First-principles data

At the DFT-HSE06 level, a neutral Nb-on-Bi antisite in BiNbO4 [I41/a] (24-atom cell) shows a calculated widest gap near the Fermi level of 1.906 eV, a calculated gap between filled and empty levels of 1.336 eV, a net spin moment of the cell of 2 μB and a largest spin moment on one atom of 1.496 μB. In experiments on undoped BiNbO4 (phase not stated), the band gap is 2.6 eV.

According to DFT-r2SCAN, Na2MgSnSe4 [I-4, no. 82] has an elastic Debye temperature of 155.4 K.